Computed values

compound	symmetry	system	functional	remark	valence band maximum below the vacuum level [eV]
Al3BP4	Cm	(010) facet, thickness t = 7.4 Å	PBE+D3(BJ)	-	5.46
ferroelectric sodium nitrite	-	(010) facet, thickness t = 5.4 Å	LDA	-	6.54
HfTiO4	I-4m2	(100) surface, 3.9 Å film	LDA+U	-	7.37
Ga2CO	R3m	(11-20) facet, thickness t = 6.6 Å	PBE	-	5.18
alpha-quartz GeO2	P3121	(0001) surface, 5.6 Å film	WC	-	8.12
SnBaS2	P21/c	(010) facet, thickness t = 18.7 Å	HSE06@PBE	-	4.30
huebnerite manganese(II) tungstate	-	(001) facet, thickness t = 5.0 Å	PW91	-	5.76
hexagonal lanthanum(III) oxide	-	(0001) facet, thickness t = 6.0 Å	HSE06@PBE	-	6.67
AlGaO3	R-3	(11-20) facet, thickness t = 7.4 Å	PBE0@PBE	-	8.79
GaInSe3	R3m	sheet, 1-layer-thick film	LDA	doubtful	6.23
hafnium zirconate	Pmmn	(010) facet, thickness t = 5.4 Å	HSE03	-	5.72
Ga2Sc3N5	C2/m	(100) facet, thickness t = 3.5 Å	LDA	-	5.18